Simulation summary

We ran HSE06 hybrid DFT on Li3Ga3As4O12 in I-43d and found that its calculated energy gap is 5.5 eV.